Computed values

r2SCAN+U predicts that Cu2CoSiO5 (space group C2/m, #12) has a largest atomic moment of 2.52 μB, a magnetisation of 0.00 T and a lead of parallel spins over the best other order of -19 meV per magnetic atom. derived from diffusion Monte Carlo on cohesion (with LDA's fixed nodes) and from the RPA on formation and cohesion (on r2SCAN's orbitals) predicts that CaCN2 (space group R-3m, #166) has a shortfall of the RPA's cohesive energy of 0.31 eV per atom. DFT (r2SCAN) gives BaMg2S3 (space group Cmcm, #63) a net magnetic moment of 0.00 μB per atom. DFT (r2SCAN) predicts that the (31-3) facet of PtIn (space group C2/m, #12) has a surface energy of 1.08 J/m². DFT (r2SCAN) predicts that BaThSb2 (space group I41/amd, #141) has a volume of 37.6 Å³ per atom. DFT (PBEsol) predicts that the (31-1) facet of TiV5 (space group C2/m, #12) has a surface energy of 2.58 J/m². DFT (r2SCAN) gives Al2Zr5N3 (space group R-3m, #166) a net magnetic moment of 0.00 μB per atom. DFT (r2SCAN) gives BaV2O6 (space group C222) an electronic permittivity by r2SCAN of 3.60. DFT (r2SCAN) gives Si(CN2)2 (space group Pn-3m, #224) a density of 1.23 g/cm³, an energy above competing phases of 222 meV/atom and a cohesive energy of 5.79 eV/atom. DFT (r2SCAN) predicts that ZrGe2O6 (space group P-31m, #162) has a shear modulus of 126 GPa and a Young's modulus of 321 GPa. HSE06+D3 predicts that GeSeS (space group P21/c, #14) has a net magnetic moment of 0.00 μB per atom. r2SCAN+DMFT at 600 K with U = 4 eV and a fixed double counting gives Y2RuGe2 (space group C2/m, #12) (u: 4.0, double counting: fixed, bands: r2scan, kelvin: 600) a magnetic ions' share of the states at the poorer edge of the gap by DMFT, taken as 0 if there is no gap or a wide band sets it of 0.00 %. DFT (r2SCAN) predicts that Sr2Ir5B4 (space group Fmmm, #69) has a formation energy of -0.65 eV per atom. DFT (r2SCAN) gives FeCo5Ga4 (space group R-3m, #166) a bulk modulus of 189 GPa. PBEsol+DMFT at 600 K, paramagnetic predicts that LiIr2O6 (space group P42/mnm) (double counting: following, bands: pbesol, kelvin: 600) has a paramagnet's gap by DMFT of 0.0 eV, a mass enhancement by DMFT of 1.17, an electronic heat capacity coefficient γ by DMFT, per formula unit of 13.7 mJ/(mol K²), a paramagnet's largest lasting local moment along one axis by DMFT of 0.20 μB and a largest instantaneous local moment along one axis by DMFT of 1.55 μB. DFT (r2SCAN) predicts that BaLa4Ag5 (space group P4/mmm, #123) has a bulk modulus of 47 GPa. AFQMC on cohesion (against r2SCAN+rVV10) predicts that MgBeTe2 (space group I-42d, #122) has a correction by AFQMC to the cohesive energy of -0.14 eV per atom. r2SCAN+U predicts that the (100) facet of Mn3(AsO4)2 (space group P21/c, #14) has a surface energy of 0.50 J/m². derived from DFT (r2SCAN) gives MgIn2Cl4 (space group Pbam, #55) a band gap of the r2SCAN run from which G0W0 starts of 1.88 eV. DFT (r2SCAN) gives the (001) facet of powellite (CaMoO4) a surface energy of 0.56 J/m². DFT (r2SCAN) predicts that SrSeO4 (space group I41/a, #88) has a formation energy of -1.85 eV per atom. In experiments on SrSeO4 (P21/c), the formation enthalpy is -1143 kJ/mol (298 K). DFT (r2SCAN) predicts that BiPd3O6 (space group Cmmm, #65) has a formation energy of -0.71 eV per atom. the RPA on formation and cohesion (on r2SCAN's orbitals) predicts that Ba2CaSeO6 (space group Fm-3m, #225) has a cohesive energy by the RPA of 4.66 eV per atom and a formation energy by the RPA of -2.44 eV per atom. DFT (r2SCAN) gives the (331) surface of LiIr2Si (space group Fm-3m) a work function of 4.10 eV.